DFT results

amorphous In2O3, O atom (bonded to 4 In; 3.88 Å from the defect) at interstitial H (charge -1; as a hydroxyl; nearest metals In at 2.4 Å, In at 2.5 Å, In at 2.7 Å, In at 2.9 Å and In at 2.9 Å) / HSE06 on r2SCAN geometries (remark: such values missed their lab check; a learned potential made the glass; it may ionize in a larger cell; metals trap two of the electrons, and in HSE06 such forms are almost never as stable as charge +1; includes a lasting rearrangement of the glass) / quadrupole coupling C_Q of ¹⁷O 3.25 MHz
amorphous Ga-Zn oxide (Ga:Zn = 1:1), O atom (bonded to 1 Ga and 2 Zn; 3.38 Å from the defect) at interstitial H (charge -1; as H on metal; nearest metals Ga at 1.6 Å, Ga at 2.5 Å, Zn at 2.7 Å, Ga at 2.8 Å and Zn at 3.0 Å) / LAK on r2SCAN geometries (remark: such values missed their lab check; a learned potential made the glass; usually not the lowest form at this charge; includes a lasting rearrangement of the glass) / quadrupole coupling C_Q of ¹⁷O 4.98 MHz